Computed values

At the r²SCAN on HSE06 geometries level, a Fe-for-Hf substitution in zircon-type hafnium silicate (charge -1, spin 5/2, about D2d symmetry, nucleus: Hf with 8 O at 2.06 to 2.28 Å, 3.56 Å from the atom with the most spin, mean of 4 alike) (remark: hardly checked against measurements for such a metal; the isotropic part lacks core polarization) shows a Hf-177 isotropic HFCC of -0.93 MHz and a ¹⁷⁷Hf dipolar HFC A_dip (A∥ = A_iso + 2A_dip) of 0.09 MHz.
At the DD-PBE0 on HSE06 geometries level, a Te-for-O substitution in m-hafnium oxide (charge -1, spin 1/2, on the O site with 3 Hf at a mean 2.08 Å, about C1 symmetry, nucleus: Hf with 6 O at 2.10 to 2.24 Å and 1 Te at 2.58 Å, with the most spin) (remark: hardly checked against measurements for such a metal; the orbital term is left out, and may be large; the isotropic part lacks core polarization) shows a Hf-177 isotropic HFCC of -23.3 MHz and a ¹⁷⁷Hf dipolar HFC A_dip (A∥ = A_iso + 2A_dip) of -7.60 MHz.
At the r²SCAN on HSE06 geometries level, Al on Zr's site next to Ta on Hf's site in HfZrO4 [Pc] (polar orthorhombic phase, Hf and Zr in alternate (001) planes, charge -1, spin 1/2, about C1 symmetry, nucleus: Hf with 7 O at 2.04 to 2.25 Å, 3.49 Å from the atom with the most spin) (remark: hardly checked against measurements for such a metal; the isotropic part lacks core polarization) shows a Hf-177 isotropic HFCC of 17.5 MHz and a ¹⁷⁷Hf dipolar HFC A_dip (A∥ = A_iso + 2A_dip) of 0.39 MHz.
At the DD-PBE0 on HSE06 geometries level, a Hf-for-Al substitution next to a Zn-for-Al substitution in aluminum nitride (AlN) (charge -1, spin 1/2, about Cs symmetry, nucleus: Hf with 5 N at 2.04 to 2.90 Å, part of the defect and with the most spin) (remark: hardly checked against measurements for such a metal; the orbital term is left out, and may be large; the isotropic part lacks core polarization) shows a Hf-177 isotropic HFCC of 92.2 MHz and a ¹⁷⁷Hf dipolar HFC A_dip (A∥ = A_iso + 2A_dip) of 23.9 MHz.
At the r²SCAN on HSE06 geometries level, a Hf-for-Al substitution next to a N-for-O substitution in corundum (alumina) (charge +1, spin 1/2, about C1 symmetry, nucleus: Hf with 5 O at 1.97 to 2.14 Å and 1 N at 2.16 Å, part of the defect, 2.16 Å from the atom with the most spin) (remark: the isotropic part lacks core polarization) shows a Hf-177 isotropic HFCC of 41.4 MHz and a ¹⁷⁷Hf dipolar HFC A_dip (A∥ = A_iso + 2A_dip) of 10.2 MHz.
At the r²SCAN on HSE06 geometries level, C on O's site next to Hf on Zr's site in monoclinic ZrO2 [P21/c] (charge +3, spin 1/2, on the O site with 3 Zr at a mean 2.09 Å, about C1 symmetry, nucleus: Hf with 6 O at 2.03 to 2.30 Å and 1 C at 2.46 Å, part of the defect, 2.46 Å from the atom with the most spin) (remark: the isotropic part lacks core polarization) shows a Hf-177 isotropic HFCC of 57.2 MHz and a ¹⁷⁷Hf dipolar HFC A_dip (A∥ = A_iso + 2A_dip) of 6.11 MHz.